Computed values

[transition-state theory on RPBE//r2SCAN+rVV10] bare amorphous HfO2, reaction HfCl4 → HfCl3* + Cl* (dissociative adsorption), 1.19 nm² cell (remark: r2SCAN+rVV10 missed its lab check on barriers; a lower path may exist; one patch of a glass that a learned potential made): base-10 logarithm of the forward reaction rate constant (s⁻¹) from the adsorbed complex at 100 °C = 3.3, base-10 logarithm of the forward reaction rate constant (s⁻¹) from the adsorbed complex at 200 °C = 5.2, base-10 logarithm of the forward reaction rate constant (s⁻¹) from the adsorbed complex at 300 °C = 6.5, base-10 logarithm of the forward reaction rate constant (s⁻¹) from the adsorbed complex at 400 °C = 7.4
[HSE06 (relaxed in HSE06) + transition-state theory with r2SCAN prefactors] missing oxygen atom in a low-density amorphous InGaZnO₄ network of 5.53 g/cm³, independent structural model 3 with 168 atoms (remark: a learned potential made the glass; not checked against measurements; corrected for the glass's own relaxation): Arrhenius Ea of defect diffusivity D, charge +2, 100–400 °C = 1.25 eV, log D0 (base 10, D0 in cm²/s) from the Arrhenius relation D = D0 exp(-Ea/kT), q = +2, 100 to 400 °C = -1.9
[RPBE//r2SCAN+rVV10] silicon (110), monolayer hydrogen-terminated (one H per top Si atom), after 7.2 H per nm² are replaced by fluorine, reaction H(surface) + 1/2 F2(g) → F(surface) + 1/2 H2(g), surface area of 1.25 nm² per cell (remark: r2SCAN+rVV10 missed its lab check on metals): average ΔE of reaction over the coverage range from zero to the present coverage = -3.48 eV
[r2SCAN+rVV10] amorphous SiO2 with 4.1 OH per nm², reaction O-H* + MoO2Cl2 → O-MoO2Cl* + HCl at a full inhibitor layer of benzotriazole (bound by benzotriazole + OH* → C6H4N3* + H2O; 2.1 per nm²), less one molecule per cell,, 1.45 nm² cell (remark: one patch of a glass that a learned potential made; the reference layer relaxed to a lower form; the slab has a lower form): reacting H–Cl bond distance at the saddle point = 1.54 angstrom, reacting Mo–O bond distance at the saddle point = 2.00 angstrom, minimum reacting O-H separation at the transition state among 3 = 1.05 angstrom, largest of 3 reacting O–H interatomic distances at the saddle point = 1.42 angstrom, reacting Mo–Cl bond distance at the saddle point = 2.66 angstrom
[rev-vdW-DF2] reaction HI* + F* → HF* + I* on Ru(0001) precovered with 11.8 O per nm², in-plane cell area 1.02 nm² (remark: the barrier may be too low, as DFT didn't follow the whole path; DFT didn't follow the whole path): d(I–H) at the transition state for the bond being cleaved = 1.76 angstrom, H-F separation at the saddle point for the nascent bond = 1.35 angstrom, imaginary frequency of the transition state (magnitude, rigid slab) = 267 cm^-1, q_Bader(ads) at the TS = -0.39 e, ZPVE correction to the forward barrier height = -0.05 eV